First-principles data

DFT (r2SCAN) run on (11-20)-oriented AgF2Ni surface (R-3m), 8.7 Å thin film finished: workfunction = 3.80 eV
DFT (r2SCAN) run on Cu2SnS2Se (Cm), neutral Sn vacancy, 36-atom cell finished: avg. 1NN radial relaxation around the defect (+ outward, − inward) = -0.075 Å, largest host-atom relaxation distance = 0.200 Å
PET-OMat-S (machine-learned potential) run on GaInO6W (P-421m) finished: C44 = 74.97 GPa, Voigt-Reuss-Hill Poisson ratio ν_VRH = 0.298, longitudinal wave velocity of the polycrystalline aggregate = 6.309 km/s, polycrystalline transverse sound velocity = 3.381 km/s, Debye temperature from elastic constants = 493.0 K
MACE-MPA-0 (machine-learned potential) run on Cd2HgSeTe2 (P3m1), neutral Cd-site vacancy (next to 4 Se), 36-atom simulation cell, with respect to the elemental phases finished: defect formation enthalpy ΔHf = 2.23 eV
hybrid DFT (HSE06) run on CeCs2I6 (Fm-3m) finished: computed smallest direct gap = 1.898 eV
DFT (PBEsol) run on MgScSe2 (P-3m1) finished: DOS near EF (about ±0.4 eV) = 0.349 states/eV per atom
DFT (r2SCAN) run on (100)-oriented La2Mg surface (Cmcm), 5.7 Å thin film finished: mean NN distance = 3.439 Å, slab thickness d between the centres of the outermost atoms = 3.982 Å, minimum atomic pair distance r_min = 3.421 Å
DFT-LDA run on Bi4Si3O12 (I-43d), Zn substituting for Bi, 1 in 8 (remark: doubtful: it includes the strain energy of another functional's geometry) finished: substitution energy E_sub = 2.28 eV
DFT-LDA run on (110)-oriented Mg2Nb2O7 surface (C2/m), 5.2 Å thin film finished: computed E_gap = 3.40 eV
DFT (PBEsol) run on AgAs5Ba8 (I-4), neutral Ba-site vacancy (site 2 of 2), 28-atom simulation cell, with respect to the elemental phases finished: defect formation enthalpy ΔHf = 2.06 eV
PET-OMat-S (machine-learned potential) run on GeNi3Pt2Si3 (Amm2) finished: Debye temperature from elastic constants = 243.4 K
HSE06@PBE run on Ge2Si (I41/amd), (101) surface, 7.7 Å film, hydrogen-capped finished: EA = 2.96 eV
DFT (PBEsol) run on ZrTi2Pt9 (P4/mmm), neutral Pt-on-Ti antisite, 24-atom cell, from the pure elements finished: defect formation enthalpy ΔHf = 3.32 eV
PET-MAD-S 1.6 (machine-learned potential) run on Cs2TaF2Br4 (C2/m), neutral F vacancy, 36-atom cell, from the pure elements finished: defect formation enthalpy ΔHf = 6.06 eV
DFT-LDA run on Mn2FeCo, (11-20) film, about 7 Å thick, with Ti for the outermost Mn (remark: doubtful) finished: computed E_gap = 0.00 eV
DFT-LDA run on (11-20)-oriented NiP2Si surface (P3m1), 3.4 Å thin film finished: workfunction = 5.31 eV
hybrid DFT (HSE06) run on (110)-oriented BrIPb surface (Pnma), 10.0 Å thin film finished: computed smallest direct gap = 3.505 eV
DFT (r2SCAN) run on thortveitite (scandium disilicate) (C2/m), Gd-on-Sc substitution, 1-in-8 replacement finished: computed widest gap in the density of states around EF = 5.071 eV, computed E_LUMO − E_HOMO = 5.071 eV
DFT (r2SCAN) run on NbPd6Sc (P4/mmm), neutral Nb-site vacancy, 32-atom simulation cell, with respect to the elemental phases finished: defect formation enthalpy ΔHf = 1.81 eV
r²SCAN+rVV10 run on CoGe4Mo (Pmc21), neutral Mo interstitial, calculated in a cell of 24 atoms finished: DOS near EF (about ±0.4 eV) = 0.372 states/eV per atom
DFT (PBEsol) run on Al4SiSnTe2 (I-4) finished: incompressibility = 51 GPa
rMS-RPBEl run on CaLa2P (R-3m) (remark: doubtful: it includes the strain energy of another functional's geometry) finished: formation energy from the elements = -0.76 eV/atom
DFT (PBEsol) run on BrClP2Sr4 (P2/m) finished: Hill shear modulus = 20.57 GPa, Hill-averaged Young's modulus = 51.21 GPa, Voigt-Reuss-Hill Poisson ratio ν_VRH = 0.245, longitudinal wave velocity of the polycrystalline aggregate = 4.079 km/s, polycrystalline transverse sound velocity = 2.371 km/s, Debye temperature from elastic constants = 252.2 K
hybrid DFT (HSE06) run on CaGa6Ni (P4/mmm), neutral Ga-site vacancy (9-fold site), calculated in a cell of 32 atoms finished: DOS near EF (about ±0.4 eV) = 0.246 states/eV per atom